Computed values

Formula; Symmetry; Case; Method; Result
Cu5In3O4; No. 12; -; SCAN; density of states within about 0.4 eV of the Fermi level 0.221 states/eV per atom
AlPb6SnZr10; No. 162; -; AM05; density of states within about 0.4 eV of the Fermi level 0.630 states/eV per atom
CoNi3Si4Ti4; No. 6; -; r2SCAN; density of states within about 0.4 eV of the Fermi level 0.604 states/eV per atom
CdMg2Te6W; No. 59; -; SCAN; density of states within about 0.4 eV of the Fermi level 0.483 states/eV per atom
Li6S8SiW; No. 111; -; PBE; density of states within about 0.4 eV of the Fermi level 0.462 states/eV per atom
ordered NiGe0.5Si0.5; No. 11; ε_biax = +1% in the (001) plane; LDA; "density of states within about 0.4 eV of the Fermi level 0.270 states/eV per atom; energy relative to the unstrained cell 2.237 meV/atom; mean in-plane stress, positive in tension 2.933 GPa"
Rb4FeSbCl12; P4/mmm; -3% biaxial strain in the (001) plane, other dimensions held; PBE; "density of states within about 0.4 eV of the Fermi level 0.212 states/eV per atom; spin polarisation near the Fermi level 30.36 %; largest spin moment on one atom 3.840 μB; energy relative to the unstrained cell 5.193 meV/atom; mean in-plane stress, positive in tension -0.782 GPa"
Al3C5Ti3; No. 194; +2% equibiaxial strain in (0001), other strain components zero; r2SCAN; "density of states within about 0.4 eV of the Fermi level 0.132 states/eV per atom; energy relative to the unstrained cell 14.83 meV/atom; mean in-plane stress, positive in tension 10.81 GPa"